{"formula": "monoclinic zirconium(IV) oxide", "sg": "P2₁/c, No. 14", "case": "Nb dopant on a Zr site neighboring a Sr dopant on a Zr site, charge -2, spin 1/2, about C1 symmetry, nucleus: Sr with 7 O at 2.29 to 2.48 Å, part of the defect, 3.34 Å from the atom with the most spin", "xc": "HSE06", "remark": "the isotropic part lacks core polarization", "principal ⁸⁷Sr hyperfine value (smallest in size) [MHz]": -0.18, "principal ⁸⁷Sr hyperfine value (middle in size) [MHz]": -0.20, "principal ⁸⁷Sr hyperfine value (largest in size) [MHz]": -0.55}
{"formula": "an extra W atom in amorphous Al3O3N", "case": "mean over cells' lowest sites", "xc": "PBEsol on r2SCAN geometries", "remark": "not checked against measurements; a learned potential made the glass", "transition level above valence band (+4/+3) [eV]": 1.24, "transition level above valence band (+3/+1) [eV]": 2.02, "transition level above valence band (+1/0) [eV]": 2.32}